* monoclinic HfO2 (No. 14), Al_Hf-Nb_Hf complex, charge -1, spin 1/2, about C1 symmetry, nucleus: Nb with 7 O at 2.02 to 2.25 Å, part of the defect and with the most spin: HSE06 hybrid DFT (remark: transition-metal guests' couplings missed their lab check; much of the isotropic part may be the PAW potential's error; the PAW potential put a test molecule's isotropic part far off; the orbital term is left out, and may be large) isotropic ⁹³Nb hyperfine coupling a -254 MHz